Simulation summary

Q: What does DFT-r2SCAN give for IrO₂ (iridium(IV) oxide) (P4₂/mnm) (rutile-type, pulled along [110] with all other stress components at zero)?
A: The distance between the Ir-O neighbours that the load stretches most (at 0% tensile strain) is 1.958 Å, the distance between the Ir-O neighbours that the load stretches most (at 1% tensile strain) is 1.974 Å, the distance between the Ir-O neighbours that the load stretches most (at 2.5% tensile strain) is 1.997 Å, the distance between the Ir-O neighbours that the load stretches most (at 5% tensile strain) is 2.038 Å, the distance between the Ir-O neighbours that the load stretches most (at 7.5% tensile strain) is 2.084 Å and the distance between the Ir-O neighbours that the load stretches most (at 10% tensile strain) is 2.136 Å.